Calculated properties

Within PET-OMat-S (machine-learned potential), RuFeIrSi (110) (space group F-43m, cubic) (thickness t = 4.2 Å) is found to have a surface formation energy of 1.85 J/m².
Within HSE06, V_Sr^0 (10-fold site) in Sr2OTe (space group P4/nmm, tetragonal) (32 atoms per supercell, pure elements as reference) is found to have an energy of formation of 5.95 eV.
Within HSE06, Ba2OsH6 (111) (space group Fm-3m, cubic) (thickness t = 9.2 Å) is found to have a surface formation energy of 0.40 J/m².
Within LDA, SbPS4 (space group C222_1, orthorhombic) (remark: doubtful: it includes the strain energy of another functional's geometry) is found to have a formation energy from the elements of -0.26 eV atom⁻¹.
The (101) surface of Ca4AlSn3 (space group I4/mcm) (8.0 Å film) was studied in PBEsol, where its E_vac − EF equals 3.32 eV.
Within TM, S_P in CaRhP (space group P2_13, cubic) (site fraction 1/8) is found to have a density of electronic states g(E) within roughly 0.4 eV on either side of the Fermi level of 0.328 states/eV per atom.
Within r2SCAN, F_i^0 in ZnIn5Te8 (space group C2, monoclinic) (28 atoms per supercell, pure elements as reference) is found to have an energy of formation of -4.11 eV.
Within HSE06, YAgAl4Ge2 (10-10) (space group R-3m, rhombohedral) (thickness t = 6.1 Å) is found to have an E_vac − EF of 4.13 eV.
ordered In0.2Al0.8Sb (100) (space group I-4m2, tetragonal) (thickness t = 8.8 Å) was studied in HSE06, where its computed E_gap equals 1.25 eV.
Sc5PtIn4 (space group P4/mmm) was studied in PET-OMat-S (machine-learned potential), where its atomic volume equals 21.8 Å³/atom.
Hf5Zr3N8O4 (space group Imm2) was studied in MS-B86bl (remark: doubtful: it includes the strain energy of another functional's geometry), where its formation energy from the elements equals -2.13 eV atom⁻¹.
PdAu3Al (110) (space group C2/m, monoclinic) (thickness t = 11.4 Å) was studied in BEEF-vdW, where its density of electronic states g(E) within roughly 0.2 eV on either side of the Fermi level equals 0.311 states/eV per atom.